Computed values

Ta3Mn3N (I41md) / r²SCAN (remark: the magnetic order is undecided) / net magnetic moment: 0.4 μB/atom
CaFe3Ti4O12(110) surface (Im-3, No. 204) / r²SCAN / surface energy: 1.1 J/m2
Na3VSe4 (Pnma, No. 62) / HSE06 / calculated least direct gap: 1.73 eV
Ca2Sc2O5 (P-3m1, No. 164) / r2SCAN+rVV10 / formation energy: -3.5 eV/atom
LiTlBaMgMoO4(PO4)2 (P-3, No. 147) / r2SCAN+rVV10 / bulk modulus: 62 GPa
Cu2Al2Te3S (C2, No. 5) / r2SCAN+rVV10 / formation energy: -0.5 eV/atom
Sr2GaRuO6 (I4/m, No. 87) / r²SCAN / net magnetic moment: 0.0 μB/atom
CaNb3O6 (P6322, No. 182) / r²SCAN (remark: with most of the surface rearranged) / mean surface energy of the equilibrium shape: 1.33 J/m² / elongation of the equilibrium shape: 1 / sphericity of the equilibrium shape: 0.96 / formation energy of a 5 nm particle: -2.706 eV per atom
Si4N5 (C2/m), compare: mixture / RPBE / volume in RPBE: 11.62 Å³ per atom / formation energy in RPBE: -0.799 eV per atom
Mg7Be8Al2Si15P32 (P-4, No. 81) / LAK / formation energy: -0.5 eV/atom
Tl2CuVSe4 (P2/c), (100) surface / r2SCAN+rVV10 / ionization energy: 4.7 eV
BaThS3 (Pnma, No. 62) / r²SCAN / shear modulus: 26 GPa / Young's modulus: 68 GPa
Ba3Bi2O6 (I4/mmm, No. 139) / r²SCAN / shear modulus: 32 GPa / Young's modulus: 85 GPa
MgAl2TiO6 (R3, No. 146), Vac_O^0, μ_O at the O-rich limit / r2SCAN+U / formation energy: 6.8 eV
Nd8O9Se3 (P21/m) / r²SCAN / volume: 19 Å³/atom
La6MgO4(PO4)4 (P-1, No. 2) / HSE06, of the electrons alone, at long wavelengths / refractive index: 1.803 / birefringence: 0.031
Be(NO3)2 (I-42d, No. 122) / r2SCAN+rVV10 / density: 1.19 g/cm³ / energy above competing phases: 15 meV/atom / cohesive energy: 4.23 eV/atom
Na2ReN3 (Cmc21, No. 36) / the study of doping limits (r2SCAN, against HSE06's band edges) / p-type doping limit above the valence-band top: 1.32 eV
NaHfO(AsO4) (C2/c, No. 15) / r²SCAN / density: 5.53 g/cm³ / energy above competing phases: -2 meV/atom / cohesive energy: 5.54 eV/atom
Ti2TaN3 (P63/mmc) / r²SCAN / volume: 10 Å³/atom
Sc2ZrRe5 (R-3m) / r²SCAN / shear modulus: 72 GPa / Young's modulus: 195 GPa
Ba7Ru8O32 (P-4) / r²SCAN / formation energy: -1.7 eV/atom
CuGeSiO5 (P21/m) / r2SCAN+U+rVV10 / calculated least direct gap: 2.69 eV
SrNiRhGa2 (P4/nmm), (001) surface / r²SCAN (remark: on the first side of (001), C next to Ni and Sr, H to Ni) / barrier to splitting gaseous CH4 in r2SCAN: 0.77 eV / barrier to splitting adsorbed CH4 in r2SCAN: 0.89 eV / transition-state energy for splitting CH4 in r2SCAN: 0.77 eV